DFT results

| Compound | Case | Method | Remark | Result |
|---|---|---|---|---|
| amorphous In-Ga-O with In:Ga = 2:1 | O atom (bonded to 3 In and 1 Ga at 1.93 to 2.26 Å), defect-free, quenched sample 4 | HSE06 on r2SCAN geometries | such values missed their lab check; a learned potential made the glass | ¹⁷O quadrupolar coupling constant C_Q -2.35 MHz |
| amorphous Ga-Zn oxide (Ga:Zn = 1:2) | O atom (neighbours Zn at 1.95 Å (which has 4 O), Zn at 1.98 Å (4 O), Zn at 2.01 Å (4 O), Zn at 2.02 Å (3 O); 3.26 Å from the defect) at an O vacancy (charge 0; the missing O was bonded to 4 Zn; nearest metals Zn at 1.5 Å, Zn at 1.6 Å, Zn at 1.9 Å, Zn at 2.2 Å and Zn at 3.1 Å) | LAK with a full core hole on r2SCAN geometries | such values missed their lab check; a learned potential made the glass | change in oxygen K-edge X-ray absorption onset energy from that of the same atom without the defect -0.40 eV; shift in the center of gravity of the O K-edge absorption relative to the same atom without the defect -0.05 eV |
| vanadium adatom on copper (100) | - | DFT (PBEsol) | the same calculation in r2SCAN+rVV10 missed its lab check on metal adatoms | energy change on adsorbing an isolated atom on the surface (negative if bound) -3.531 eV |
| N on O's site near the interface of Al2O3 on GaN(0001) | 1.1 Å into the amorphous Al2O3 from interface 2, the N face, (000-1), of GaN against Al2O3, at a site bonded to 3 Al | TASK | one site in one model; the same calculation in HSE06 missed its lab check | E(0/-1) − EV, with EV of GaN 1.35 eV |
| interstitial O near the interface of amorphous Al2O3 on amorphous InGaZn4O7 | 0.1 Å into the amorphous Al2O3 from interface 1, bonded to 2 O at charge +2, bonded to 2 Al + 3 Zn at charge -2 | r2SCAN meta-GGA | one site in one model; one charge is only metastable; the glass itself may hold the carrier; the defect moves or rebonds away from this site; not converged with the cell's size; the same calculation in HSE06 missed its lab check | (0/-1) charge transition level above the VBM of amorphous InGaZn₄O₇ 0.03 eV |
| m-phase HfO₂(010) film between TiN(001) contacts | N atom (bonded to 6 Ti at 2.08 to 2.20 Å; 3.0 Å from the defect's centre; 2.1 Å into the electrode from the electrode's outer plane) at an N vacancy (4.2 Å into the electrode from the electrode's outer plane) in a stack | PBEsol ΔSCF on r2SCAN geometries | atoms' shifts narrowly missed their lab check; one small model of the interface; the stack has a lower, rebuilt form | Fermi-level-referenced N 1s binding energy (calibrated with one measured line) 397.41 eV; ΔEB(N 1s) relative to the electrode-interior average without the defect 0.15 eV; initial-state (IS) core-level shift ΔEIS of N 1s, with the mean binding energy inside the electrode of the defect-free system taken as zero 0.10 eV; final-state shift ΔE_final(N 1s) from the defect-free electrode-interior average 0.05 eV |
| GeO2 on Ge(001) | O atom (bonded to 2 Ge at 1.72 to 1.77 Å with an angle of 130°; 1.8 Å from the defect's centre; 5.3 Å into the amorphous GeO2 from the interface) at a Ge dangling bond (backed by three O) (charge 0; spin moment 1 μB; 3.6 Å into the amorphous GeO2 from the interface) in a stack | HSE06 hybrid DFT | one small model of the interface | ground-state IAO charge of O -0.80 e |
| amorphous SiO2 with one OH group to six Si (modelled as Si36O75H6) | reaction Si-OH + H2S → Si-SH + H2O of one molecule with one Si-OH bond, at one 1.61 Å bond picked for a low transition state, with the attacked Si bonded to 4 O, and the leaving O to 1 H and 1 Si at an angle of 125° to the bond, at the transition state | r2SCAN+rVV10 | the glass is a bond-switching model; the highest of 2 saddles | imaginary vibrational frequency with the remaining glass atoms frozen 395 cm⁻¹; interatomic distance from the attacked Si center to the leaving-group O 1.74 angstrom; Si(attacked)–S(molecule) distance 2.66 angstrom; S–H distance (S from the molecule, H the transferred atom) 1.81 angstrom; interatomic distance between the departing O and the migrating H 1.08 angstrom |